Sr2CdO3 in I4/mmm / r²SCAN / electron effective mass 0.34 electron masses
SSc4Se5 in Pm, No. 6 / PBEsol (remark: doubtful) / electron effective mass 0.72 electron masses
AsCa2LiNaP in Pm, No. 6, m/n superlattice, m = 2, n = 2 / r²SCAN+D3(BJ) (remark: doubtful) / electron effective mass 0.63 electron masses
strontium cadmium oxide Sr5CdO6 in C2/m, No. 12 / PBEsol / electron effective mass 0.35 electron masses
hafnium zirconium tin sulfide HfZrSn2S8 in C2/m, No. 12 / r²SCAN / electron effective mass 0.25 electron masses
cesium rubidium calcium arsenide CsRbCa2As2 in P4mm, No. 99 / r²SCAN / electron effective mass 0.25 electron masses
Al4AsSb3 in I-42m, No. 121 / PBEsol / electron effective mass 0.18 electron masses
silver sodium indium bromide Ag2NaInBr4 in P2/m, No. 10 / r²SCAN / electron effective mass 0.51 electron masses
Ge3Lu4O14Si in R-3m, No. 166 / PBEsol / electron effective mass 0.34 electron masses
BiO6SbZn2 in R-3, No. 148 / SCAN+rVV10 / electron effective mass 0.34 electron masses
Ag2GaGeInO6 in C2, No. 5 / r²SCAN / electron effective mass 0.39 electron masses
Cd4HgSSe4 in R3m, No. 160 / HSE12s / electron effective mass 0.10 electron masses
rubidium sodium mercury phosphide Rb2Na2HgP2 in R-3m, No. 166 / r²SCAN / electron effective mass 0.30 electron masses
Na2YScSeS3 in Pm / PBEsol (remark: doubtful) / electron effective mass 0.61 electron masses
Sc3Al2GaN6 in P3m1 / OFR2 / electron effective mass 0.28 electron masses
rubidium cadmium fluoride Rb2CdF4 in I4/mmm, No. 139 / r²SCAN / electron effective mass 0.51 electron masses
BCl2KMgO3Zn in R3, No. 146 / PBEsol / electron effective mass 0.51 electron masses
HBiS2 in C2/m / LDA / electron effective mass 0.15 electron masses
LiBaAlSb2 in I-4m2 / r²SCAN / electron effective mass 0.31 electron masses
AsBe2PRa in Cmcm, No. 63 / LDA (remark: doubtful: the gap is so narrow that the bands may be inverted) / electron effective mass 0.50 electron masses
Cs-Rb-Ag-Bi compound Cs3RbAg2Bi2 in Pm, No. 6 / TASK / electron effective mass 0.39 electron masses
cesium rubidium gold bromide Cs3RbAuBr3 in Amm2, No. 38 / BEEF-vdW / electron effective mass 0.66 electron masses
S3SeZr2 in C2/m, No. 12 / AK13 (remark: doubtful) / electron effective mass 0.67 electron masses
Ge3Si2Sn in Imm2, No. 44 / LDA (remark: doubtful: the gap is so narrow that the bands may be inverted) / electron effective mass 0.26 electron masses
CsSr2F5 in I4/mmm / WC / electron effective mass 0.51 electron masses
Tl2PtBr4Cl2 in I4/mmm / r²SCAN+SOC / electron effective mass 0.53 electron masses
LaBrI2 in P21/m / SCAN+rVV10 / electron effective mass 2.09 electron masses
lithium silver indium selenide LiAgIn2Se4 in I-4, No. 82 / r²SCAN / electron effective mass 0.16 electron masses
potassium rubidium bismuth fluoride K2RbBiF6 in R3, No. 146 / PBEsol / electron effective mass 1.30 electron masses
Mg2BeSTe2 in Imm2 / HSE06 / electron effective mass 0.32 electron masses
aluminium monoxycarbide (Al2CO) in R-3m, No. 166 / HSE06 / electron effective mass 0.30 electron masses
HgZn7S6Se2 in P3m1 / HSE06 / electron effective mass 0.21 electron masses